DFT results

Crystal	Space group	Case	Method	Result
Tl5Au2Tc	P321, #150	-	DFT (r2SCAN)	density 12.06 g/cc; E_hull (compound itself excluded from the hull) 77 meV atom⁻¹; E_coh 2.91 eV per atom; DOS(EF) 0.50 per eV per atom
Ni3GeS5	Pbca, #61	-	r²SCAN+rVV10	density 4.67 g/cc; E_hull (compound itself excluded from the hull) 24 meV atom⁻¹; E_coh 4.25 eV per atom; DOS(EF) 0.32 per eV per atom
TaGa2O5	Pnnm, #58	-	DFT (r2SCAN)	density 6.34 g/cc; E_hull (compound itself excluded from the hull) 149 meV atom⁻¹; E_coh 5.79 eV per atom
CrO	P4_2/mmc, #131	-	r²SCAN+U	density 4.80 g/cc
Pd5CoNb2	P-4m2, #115	-	DFT (r2SCAN)	density 10.83 g/cc; E_hull (compound itself excluded from the hull) 56 meV atom⁻¹; E_coh 5.09 eV per atom; DOS(EF) 0.43 per eV per atom
Cu2BaO3	Pnma, #62	-	r²SCAN+U	density 6.26 g/cc
In4NiC2	P2_1/m, #11	-	DFT (r2SCAN)	density 6.82 g/cc; E_hull (compound itself excluded from the hull) 56 meV atom⁻¹; E_coh 4.24 eV per atom; DOS(EF) 0.29 per eV per atom
Sc2Co2Se5	C2/m, #12	-	r²SCAN+rVV10	density 5.35 g/cc; E_hull (compound itself excluded from the hull) 141 meV atom⁻¹; E_coh 4.64 eV per atom
LuSbO4	P2/c, #13	-	DFT (r2SCAN)	density 8.03 g/cc; E_hull (compound itself excluded from the hull) 18 meV atom⁻¹; E_coh 5.62 eV per atom
ZrLa2CaSe6	C2/c, #15	-	r²SCAN+rVV10	density 5.26 g/cc; E_hull (compound itself excluded from the hull) 56 meV atom⁻¹; E_coh 5.38 eV per atom
CsEuYF7	Cm	-	r²SCAN+rVV10	density 4.71 g/cc; E_hull (compound itself excluded from the hull) 38 meV atom⁻¹; E_coh 5.38 eV per atom
In2C	Pma2, #28	non-spin-polarized	DFT (r2SCAN)	density 6.12 g/cc; E_coh 4.10 eV per atom; DOS(EF) 0.326 per eV per atom
CoHfLaSi	P4/nmm, #129	-	DFT (r2SCAN)	density 7.26 g/cc; E_hull (compound itself excluded from the hull) 333 meV atom⁻¹; E_coh 5.23 eV per atom; DOS(EF) 0.64 per eV per atom
CuSrC	P-1, #2	-	DFT (r2SCAN)	density 4.88 g/cc; E_hull (compound itself excluded from the hull) 38 meV atom⁻¹; E_coh 4.52 eV per atom; DOS(EF) 0.18 per eV per atom
Ca2CoO4	Fddd	-	DFT (r2SCAN)	density 3.45 g/cc; E_hull (compound itself excluded from the hull) 58 meV atom⁻¹; E_coh 5.21 eV per atom
Ta5Ge	P2_1, #4	-	DFT (r2SCAN)	density 15.42 g/cc; E_hull (compound itself excluded from the hull) 59 meV atom⁻¹; E_coh 7.44 eV per atom; DOS(EF) 0.68 per eV per atom
VRu2Si	Fm-3m, #225	-	DFT (r2SCAN)	density 9.11 g/cc; E_hull (compound itself excluded from the hull) -76 meV atom⁻¹; E_coh 6.13 eV per atom; DOS(EF) 0.51 per eV per atom
MoZn2YO6	P4_2/n, #86	-	DFT (r2SCAN)	density 6.17 g/cc; E_hull (compound itself excluded from the hull) 104 meV atom⁻¹; E_coh 5.29 eV per atom
VTi2Li2N5	C2/c, #15	-	DFT (r2SCAN)	density 3.56 g/cc; E_hull (compound itself excluded from the hull) 19 meV atom⁻¹; E_coh 5.47 eV per atom
Sn4Pd4CoZr4	P-43m, #215	-	DFT (r2SCAN)	density 8.40 g/cc; E_hull (compound itself excluded from the hull) 66 meV atom⁻¹; E_coh 5.11 eV per atom; DOS(EF) 0.20 per eV per atom
CuAg2PS4	I-4, #82	-	DFT (r2SCAN)	density 4.57 g/cc; E_hull (compound itself excluded from the hull) 7 meV atom⁻¹; E_coh 3.40 eV per atom
AlBO3	C2/m	-	DFT (r2SCAN)	density 3.79 g/cc; E_hull (compound itself excluded from the hull) 82 meV atom⁻¹; E_coh 6.54 eV per atom
CrScCAs	P6_3mc, #186	-	DFT (r2SCAN)	density 5.52 g/cc; E_hull (compound itself excluded from the hull) 250 meV atom⁻¹; E_coh 5.05 eV per atom; DOS(EF) 0.22 per eV per atom
CoCuRbO2	P2/c, #13	-	r²SCAN+U	density 4.89 g/cc; E_hull (compound itself excluded from the hull) 38 meV atom⁻¹